Calculated properties

Formula  Symmetry  Case  Method  Remark  Result
α-quartz SiO2  P3221  P on Si's site next to a vacancy of O, in its lowest form at each charge  r²SCAN  depends on the cell's size; not checked against measurements  ∂(ε(0/-1) − E<sub>VBM</sub>)/∂P 40 meV/GPa; ∂(E<sub>CBM</sub> − ε(0/-1))/∂P 53 meV/GPa
HfSiO<sub>4</sub>  I4<sub>1</sub>/amd  Si vacancy (V<sub>Si</sub>), lowest formation energy configuration for each q  HSE06  a doubtful state; an unsure charge correction; not checked against measurements  ∂(ε(-1/-4) − E<sub>VBM</sub>)/∂P 6 meV/GPa; ∂(E<sub>CBM</sub> − ε(-1/-4))/∂P 19 meV/GPa